Q: What does hybrid DFT (HSE06) give for a neighbouring Hf_Mo + O_S defect pair in a free-standing 2H-MoS2 monolayer (remark: such sites, shapes and spins missed their lab check)?
A: The Bader charge of the O atom in charge state -2 is -1.16 e.